Calculated properties

Calculations on YCu4In (F-43m) (r2SCAN structure) with r²SCAN + SOC + Boltzmann transport with a constant mean free path (remark: the same calculation in r2SCAN missed its lab check; its Fermi surface is small, so slight doping could change this greatly) yield an initial slope dρ_H/dB of the ordinary Hall resistivity at 295 K (negative if electron-like) of -3.98 ×10⁻¹⁰ m³/C. With LAK + Boltzmann transport with a constant mean free path, we obtain for Pt3Ge2 (Cmcm, orthorhombic) (r²SCAN geometry, a < c < b setting) (remark: the same calculation in r2SCAN missed its lab check; a component's sign depends on the scattering that is assumed) a 295 K ordinary Hall coeff. (low field, B along a, − for electrons, + for holes) of 0.223 ×10⁻¹⁰ m³/C, a 295 K ordinary Hall coeff. (low field, B along b, − for electrons, + for holes) of -0.379 ×10⁻¹⁰ m³/C, an ordinary Hall coefficient R_0 in the low-field limit (T = 295 K, H ∥ c, negative for electrons) of -1.30 ×10⁻¹⁰ m³/C and an ordinary Hall effect (OHE) coefficient averaged over orientations at 295 K (weak field, negative for electrons) of -0.485 ×10⁻¹⁰ m³/C. Calculations on 1H-CaAlSi (P-6m2) with PBEsol + Boltzmann transport with electron-phonon scattering (remark: the same calculation in r2SCAN missed its lab check on Hall coefficients for a constant mean free path; the phonons aren't converged) yield a 295 K ordinary Hall coeff. (low field, B along a, − for electrons, + for holes) of -0.154 ×10⁻¹⁰ m³/C, an ordinary Hall coefficient R_0 in the low-field limit (T = 295 K, H ∥ c, negative for electrons) of -3.57 ×10⁻¹⁰ m³/C, an ordinary Hall effect (OHE) coefficient averaged over orientations at 295 K (weak field, negative for electrons) of -1.29 ×10⁻¹⁰ m³/C and a phonon-limited Hall mobility at 295 K from direction-averaged transport coefficients of 1.8 cm² V⁻¹ s⁻¹. With LAK + Boltzmann transport with a constant relaxation time, we obtain for LaGeI (P-3m1, trigonal) (relaxed using the r2SCAN functional) (remark: the same calculation in r2SCAN missed its lab check on Hall coefficients for a constant mean free path; without dispersion, so weakly bound layers or chains may lie too far apart; so anisotropic that a polycrystal's value can lie far from the mean; numerically unsure, as it hardly conducts in one direction) a 295 K ordinary Hall coeff. (low field, B along a, − for electrons, + for holes) of -3.36 ×10⁻¹⁰ m³/C, an ordinary Hall coefficient R_0 in the low-field limit (T = 295 K, H ∥ c, negative for electrons) of -3.24 ×10⁻¹⁰ m³/C and an ordinary Hall effect (OHE) coefficient averaged over orientations at 295 K (weak field, negative for electrons) of -3.32 ×10⁻¹⁰ m³/C. Calculations on L12 NbRh3 with PBEsol + Boltzmann transport with electron-phonon scattering (remark: the same calculation in r2SCAN missed its lab check on Hall coefficients for a constant mean free path) yield an initial slope dρ_H/dB of the ordinary Hall resistivity at 295 K (negative if electron-like) of 3.54 ×10⁻¹⁰ m³/C and a lattice-scattering-limited Hall mobility at 295 K of 44 cm² V⁻¹ s⁻¹. Calculations on Y5Ge3C (P63/mcm, hexagonal) (relaxed using the r2SCAN functional) with r²SCAN + SOC + Boltzmann transport with a constant mean free path (remark: the same calculation in r2SCAN missed its lab check; so anisotropic that a polycrystal's value can lie far from the mean) yield a 295 K ordinary Hall coeff. (low field, B along a, − for electrons, + for holes) of 8.12 ×10⁻¹⁰ m³/C, an ordinary Hall coefficient R_0 in the low-field limit (T = 295 K, H ∥ c, negative for electrons) of -36.2 ×10⁻¹⁰ m³/C and an ordinary Hall effect (OHE) coefficient averaged over orientations at 295 K (weak field, negative for electrons) of -6.65 ×10⁻¹⁰ m³/C. With r²SCAN + Boltzmann transport with a constant relaxation time, we obtain for LuNiSi2 (Cmcm, orthorhombic) (r²SCAN geometry, a < c < b setting) (remark: this method missed its lab check on Hall coefficients for a constant mean free path; a component's sign depends on the scattering that is assumed) a 295 K ordinary Hall coeff. (low field, B along a, − for electrons, + for holes) of 2.99 ×10⁻¹⁰ m³/C, a 295 K ordinary Hall coeff. (low field, B along b, − for electrons, + for holes) of -0.115 ×10⁻¹⁰ m³/C, an ordinary Hall coefficient R_0 in the low-field limit (T = 295 K, H ∥ c, negative for electrons) of 1.75 ×10⁻¹⁰ m³/C and an ordinary Hall effect (OHE) coefficient averaged over orientations at 295 K (weak field, negative for electrons) of 1.54 ×10⁻¹⁰ m³/C. Calculations on KAu4Sn2 (I-4c2, tetragonal) (relaxed using the r2SCAN functional) with r²SCAN + Boltzmann transport with a constant mean free path (remark: this method missed its lab check; the bands' parts of the mean Hall coefficient nearly cancel, so unequal scattering could change even its sign) yield a 295 K ordinary Hall coeff. (low field, B along a, − for electrons, + for holes) of -3.48 ×10⁻¹⁰ m³/C, an ordinary Hall coefficient R_0 in the low-field limit (T = 295 K, H ∥ c, negative for electrons) of 9.83 ×10⁻¹⁰ m³/C and an ordinary Hall effect (OHE) coefficient averaged over orientations at 295 K (weak field, negative for electrons) of 0.955 ×10⁻¹⁰ m³/C. Calculations on YNi12B6 (R-3m) (r2SCAN structure) with LAK + Boltzmann transport with a constant relaxation time (remark: the same calculation in r2SCAN missed its lab check on Hall coefficients for a constant mean free path) yield a 295 K ordinary Hall coeff. (low field, B along a, − for electrons, + for holes) of -0.906 ×10⁻¹⁰ m³/C, an ordinary Hall coefficient R_0 in the low-field limit (T = 295 K, H ∥ c, negative for electrons) of 1.55 ×10⁻¹⁰ m³/C and an ordinary Hall effect (OHE) coefficient averaged over orientations at 295 K (weak field, negative for electrons) of -0.089 ×10⁻¹⁰ m³/C. With r²SCAN + SOC + Boltzmann transport with a constant mean free path, we obtain for Ti2GeC MAX phase (P63/mmc) (r2SCAN structure) (remark: the same calculation in r2SCAN missed its lab check; a component's sign depends on the scattering that is assumed) a 295 K ordinary Hall coeff. (low field, B along a, − for electrons, + for holes) of -1.58 ×10⁻¹⁰ m³/C, an ordinary Hall coefficient R_0 in the low-field limit (T = 295 K, H ∥ c, negative for electrons) of -2.04 ×10⁻¹⁰ m³/C and an ordinary Hall effect (OHE) coefficient averaged over orientations at 295 K (weak field, negative for electrons) of -1.73 ×10⁻¹⁰ m³/C. With r²SCAN + Boltzmann transport with a constant relaxation time, we obtain for V2IrB2 (Pnnm, orthorhombic) (structure optimized with r2SCAN, axes chosen so that b > a > c) (remark: this method missed its lab check on Hall coefficients for a constant mean free path; a component's sign depends on the scattering that is assumed; so anisotropic that a polycrystal's value can lie far from the mean) a 295 K ordinary Hall coeff. (low field, B along a, − for electrons, + for holes) of -2.29 ×10⁻¹⁰ m³/C, a 295 K ordinary Hall coeff. (low field, B along b, − for electrons, + for holes) of -0.529 ×10⁻¹⁰ m³/C, an ordinary Hall coefficient R_0 in the low-field limit (T = 295 K, H ∥ c, negative for electrons) of -0.918 ×10⁻¹⁰ m³/C and an ordinary Hall effect (OHE) coefficient averaged over orientations at 295 K (weak field, negative for electrons) of -1.25 ×10⁻¹⁰ m³/C. Calculations on CaHgSn (P63mc, hexagonal) (relaxed using the r2SCAN functional) with LAK + Boltzmann transport with a constant relaxation time (remark: the same calculation in r2SCAN missed its lab check on Hall coefficients for a constant mean free path; a component's sign depends on the scattering that is assumed; so anisotropic that a polycrystal's value can lie far from the mean) yield a 295 K ordinary Hall coeff. (low field, B along a, − for electrons, + for holes) of 41.4 ×10⁻¹⁰ m³/C, an ordinary Hall coefficient R_0 in the low-field limit (T = 295 K, H ∥ c, negative for electrons) of -11.5 ×10⁻¹⁰ m³/C and an ordinary Hall effect (OHE) coefficient averaged over orientations at 295 K (weak field, negative for electrons) of 23.8 ×10⁻¹⁰ m³/C.